First-principles data

Within RPBE//rev-vdW-DF2, hexagonal Pd$_2$Si(10-10) surface (P-62m) (outer planes as cut: Si/Pd/Pd/Si at depths of 0.0/0.3/1.5/1.9 Å) (remark: not checked against measurements) is found to have a surface energy (at mid-range chemical potentials) of 1.67 J/m².
Within BEEF-vdW on rescaled rev-vdW-DF2 geometries, bromine incorporated substitutionally at one site in the highest atomic plane of the stepped molybdenum (321) surface (structural relaxation displaces bromine from the site) (remark: the same calculation in rev-vdW-DF2 missed its lab check on pure metals) is found to have a substitution energy (Br taken from gaseous HBr minus ½ H2, Mo returned to solid Mo) of -2.12 eV and a segregation energy (from the like site 4.0 Å deep, negative if this site is favored) of -6.01 eV.
Within r²SCAN, AlN (wurtzite), Zn content 8.33% and Si content 8.33% of cation sites ((0001) film, biaxial strain ε = +3%, one Al$_{40}$Zn$_4$Si$_4$N$_{48}$ quasirandom cell, lowest-lying unconstrained +P to −P path found, 48 f.u.) (remark: not checked against measurements) is found to have a switching barrier of 75.7 meV per formula unit.
Within HSE06 on r2SCAN geometries, a Zn atom (bonded to 4 O at 1.90 to 2.11 Å) (the lower in coupling of 2 such) in a-InGaZnO$_4$ obtained at a quenching rate of 270 K ps⁻¹ (pristine, quenched model 2) (remark: such values missed their lab check; a learned potential made the glass) is found to have a quadrupole coupling C_Q of ⁶⁷Zn of -26.3 MHz.
Within r²SCAN, ruthenium on the silicon site in 4H-SiC (4H polytype, charge 0, on the Si site with 4 C at 1.89 to 1.90 Å, atom: Si with 4 C at 1.88 to 1.89 Å, 3.1 Å from the defect) is found to have a Bader charge of Si (ground state) of 2.71 e and a change in the Bader charge of Si (from the perfect crystal) of -0.02 e.
An In atom (bonded to 6 O; to 4 O without the defect; 3.13 Å from the defect) at an O vacancy (charge +2; the missing O was bonded to 1 In, 1 Ga and 1 Zn; nearest metals Zn at 2.3 Å, Ga at 2.7 Å, In at 3.0 Å, In at 3.1 Å and Ga at 3.4 Å) in In-Ga-Zn oxide (amorphous, 2:1:2 metal atomic ratio) was studied in r²SCAN (remark: not checked against measurements; a learned potential made the glass; without the cell's charged background, about 0.2 eV higher per unit of positive charge; with the core hole its sign may differ), where its initial-state In 1s binding-energy shift (relative to its element's mean in the defect-free film) equals -0.48 eV and its initial-state In 1s binding-energy shift (relative to the same atom without the defect) equals -0.51 eV.
Within rev-vdW-DF2, Si in place of one Cu atom in the top plane of the Cu(100) surface (remark: this method missed its lab check on pure metals) is found to have a substitution energy (Si taken from solid Si, Cu returned to solid Cu) of -0.43 eV and a segregation energy (from the like site 5.4 Å deep, negative if this site is favored) of -0.16 eV.
Within scalar-relativistic r2SCAN, a free pair of neutral vanadium and technetium atoms (in the lowest electronic state located) is found to have a highest occupied orbital energy (0.25 Å apart) of -6.83 eV, a highest occupied orbital energy (0.3 Å apart) of -5.30 eV, a highest occupied orbital energy (0.35 Å apart) of -5.49 eV, a highest occupied orbital energy (0.4 Å apart) of -5.58 eV, a highest occupied orbital energy (0.45 Å apart) of -4.59 eV and a highest occupied orbital energy (0.5 Å apart) of -2.55 eV.
Within LAK on r2SCAN geometries, a Ga atom (bonded to 4 O; 2.46 Å from the defect) at interstitial H (charge +1; as a hydroxyl; nearest metals Ga at 2.5 Å, In at 2.7 Å, Ga at 2.8 Å, In at 3.1 Å and Ga at 3.2 Å) in In-Ga-Zn oxide (amorphous, 1:4:1 metal atomic ratio) (remark: such values missed their lab check; a learned potential made the glass) is found to have a quadrupole coupling C_Q of ⁷¹Ga of -10.6 MHz.
HfBr$_4$ adsorbed on hydroxylated m-HfO$_2$(-111), 2.3 terminal + 2.3 bridging OH nm⁻² (molecular adsorption, coverage 0.76 nm⁻²) was studied in r2SCAN+rVV10 (remark: at best metastable, as a reacted form is lower in r2SCAN+rVV10; a bond of the surface opens), where its shortest bond from adsorbate Br to surface Hf equals 2.74 Å, its shortest bond from adsorbate Hf to surface O equals 1.97 Å and its largest change in Br-Hf bond length on adsorption equals 0.390 Å.
Within ωB97X-D3(BJ), gaseous Pt(O2CH)⁺ (singlet, cation of: (formato)platinum) is found to have a zero-point energy of 0.652 eV, a lowest harmonic wavenumber of 355 cm-1 and a highest harmonic wavenumber of 3194 cm-1.
An O atom (bonded to 1 In and 2 Ga at 1.82 to 2.28 Å) in amorphous indium gallium oxide with an atomic In:Ga ratio of 1:2 (pristine, quenched model 1) was studied in LAK on r2SCAN geometries (remark: such values missed their lab check; a learned potential made the glass), where its quadrupole coupling C_Q of ¹⁷O equals 4.94 MHz.
Within r2SCAN ΔSCF on r2SCAN+rVV10 geometries, a Cl atom (in Cl3Hf; bonded to Hf, and to Si of the surface; one of 3 alike) of the adsorbed product of the step HfCl4 → HfCl3* + Cl* on β-Si$_3$N$_4$ (0001) surface without adsorbates (at a coverage of 0.67/nm²) (remark: its lab check passed, but had no case like this; the surface is metastable, as it has a lower form; the product may have lower forms) is found to have a core-level Cl 2p3/2 binding energy (from the vacuum level of the adsorbate-free surface, calibrated to one measured line) of 206.00 eV.
Within RPBE, NH$_3$ over Ir(111) partly covered by a (2×2) O adlayer of one-quarter monolayer in fcc threefold hollows (molecular adsorption, coverage 0.98 nm⁻²) is found to have a shortest bond from adsorbate N to surface Ir of 2.18 Å.
The reaction Br* + H* → HBr(g) (recombinative desorption) at two bonded surface atoms (Ge-Br and Sn-H) on otherwise hydrogen-terminated Ge(110) surface (1.36 nm² supercell) was studied in HSE06-D3(BJ)//r2SCAN+rVV10 with a CCSD(T) cluster correction (remark: not checked against measurements), where its reaction energy (to the separated products) equals 1.86 eV, its reaction energy (to the adsorbed products, before desorption) equals 1.55 eV and its desorption energy of the gaseous product equals 0.31 eV.
Glide on (110) with slip vector 1/2[1-11] in cubic Ta (Im-3m) (ε$_∥$ = +2% (biaxial, in-plane, tension positive)) was studied in RPBE on r2SCAN geometries (remark: not checked against measurements), where its unstable stacking fault energy (relaxed only along the normal) equals 710 mJ/m².
The etch step COF2(g) → COF (on 1 O) + F (on 1 Ti) (COF2 breaking its C-F bond) on bare rutile TiO2(110) (1.15 nm² cell) was studied in transition-state theory on ωB97M-V//r2SCAN+rVV10 (remark: not checked against measurements; sensitive to the slab's thickness), where its log10 of the rate of crossing the barrier in s⁻¹ (from the gas at 1 Torr, per free site, 250 °C) equals -1.2, its log10 of the rate of crossing the barrier in s⁻¹ (from the gas at 1 Torr, per free site, 600 °C) equals -0.1, its log10 of the rate constant of crossing the barrier in s⁻¹ (from the adsorbed state, 25 °C) equals -2.9, its log10 of the rate constant of crossing the barrier in s⁻¹ (from the adsorbed state, 250 °C) equals 3.5 and its log10 of the rate constant of crossing the barrier in s⁻¹ (from the adsorbed state, 600 °C) equals 6.9.
Within ωB97X-D3(BJ), gaseous V(NH2)⁺ (quartet, cation of: amidovanadium) is found to have a V-N distance of 1.821 Å.
Within r2SCAN+rVV10, the reaction C2H3O2* + NH3 → AcOH + NH2* at a full inhibitor layer of acetic acid (bound by AcOH + OH* → C2H3O2* + H2O; 3.4 per nm²) on amorphous SiO$_2$ surface bearing 4.1 OH groups per nm² (surface cell area 1.45 nm²) (remark: one patch of a glass that a learned potential made; the slab has a lower form) is found to have a H-O distance at the transition state (a bond that the reaction forms) of 1.14 Å, a N-Si distance at the transition state (a bond that the reaction forms) of 1.79 Å, a N-H distance at the transition state (a bond that the reaction breaks) of 1.38 Å, a O-Si distance at the transition state (a bond that the reaction breaks) of 1.95 Å, a lower bound on the transition state's imaginary frequency of 370 cm-1 and a zero-point correction to the transition-state energy (relative to the separated reactants) of 0.05 eV.
Sulfur on the fluorine site in rutile MgF$_2$ (P4$_2$/mnm) was studied in DD-RSH-CAM (remark: this method missed its lab check on levels), where its zero phonon line (hole capture at charge -1) equals 9.09 eV, its relaxation energy (hole capture at charge -1) equals 2.11 eV, its mean phonon energy (hole capture at charge -1) equals 49 meV, its lower bound on the Huang Rhys factor (hole capture at charge -1) equals 43.1, its classical barrier to nonradiative capture (hole capture at charge -1) equals 5.77 eV and its emission peak if radiative (hole capture at charge -1) equals 6.98 eV.
Within ωB97M-V//ωB97X-D3(BJ), the gas-phase silylation Pt(CH3)3Cp + SiH4 → Pt(SiH3)(CH3)3 + CpH (remark: not checked against measurements; a species has a lower, rearranged form) is found to have a reaction enthalpy at 298 K of 75.9 kJ/mol, a Gibbs energy of reaction at 100 °C and 1 bar of 62.0 kJ/mol, a Gibbs energy of reaction at 200 °C and 1 bar of 58.2 kJ/mol, a Gibbs energy of reaction at 300 °C and 1 bar of 54.3 kJ/mol and a Gibbs energy of reaction at 400 °C and 1 bar of 50.5 kJ/mol.
antipolar orthorhombic (Pbca) HfO2 with La on 6.25% of the cation sites and W on 3.12% of the cation sites (stress-free, one quasi-random Hf29La2WO64 cell) was studied in PBEsol (remark: not checked against measurements), where its energy relative to the polar Pca21 phase equals -16.5 meV per formula unit.
Within harmonic transition-state theory on rev-vdW-DF2, the surface reaction CHCOH_ads → COH_ads + CH_ads over Ni(111) (remark: this method missed its lab check on barriers) is found to have a log10 of the forward rate constant in s⁻¹ (200 °C) of 3.2, a log10 of the forward rate constant in s⁻¹ (300 °C) of 4.9, a log10 of the forward rate constant in s⁻¹ (400 °C) of 6.1, a log10 of the backward rate constant in s⁻¹ (300 °C, per site at unit coverages) of 4.0 and a log10 of the reaction probability per collision from the gas (300 °C) of 0.0.
Within rev-vdW-DF2, the reaction RuO(CH2CHCHCH2)* → Ru(CH2CHCHCH2)* + O* on Ru(0001) is found to have a Ru-O distance in the transition state (breaking bond) of 2.32 Å, a magnitude of the transition state's imaginary frequency (rigid slab) of 142 cm-1, a net Bader charge on the adsorbate in the transition state of -0.95 e and a zero-point correction to the forward barrier of -0.03 eV.